DFT results

Formula & Symmetry & Theory & Formation energy from the elements [eV per atom] & experiment \\
\hline
Na$_3$BO$_3$ & No. 14 & r2SCAN & -2.14 & - \\
ZnHBF$_4$ & No. 15 & HSE06+D3 & -2.22 & - \\
Na$_2$GeS$_3$ & No. 14 & r2SCAN & -1.00 & - \\
InCl3 & C2/m & optB86b-vdW & -1.30 & formation enthalpy -537 kJ/mol (298 K) \\
BiSrNaF$_6$ & No. 143 & r2SCAN & -3.27 & - \\
Rb2SnI2Br4 & I4/m & r2SCAN+rVV10 & -1.26 & - \\
NaSc(SeO3)2 & Pnma & r2SCAN & -1.86 & - \\
In$_5$IrTh & No. 123 & r2SCAN & -0.45 & - \\
NH$_4$GaF$_4$ & No. 140 & HSE06+D3 & -1.71 & - \\
YNiN & P42/mmc & r2SCAN & -1.07 & - \\
SnNaCl$_3$ & No. 33 & r2SCAN+rVV10 & -1.59 & - \\
InFeSe$_2$ & No. 12 & r2SCAN+rVV10 & -0.38 & - \\
Al$_2$OsLi & No. 123 & PBEsol & -0.34 & - \\
ThCeC$_2$ & No. 166 & r2SCAN & -0.30 & - \\
NaRbH$_3$ & No. 221 & BEEF-vdW & 0.23 & - \\
Hg$_2$MgTeO$_6$ & No. 148 & r2SCAN & -1.23 & - \\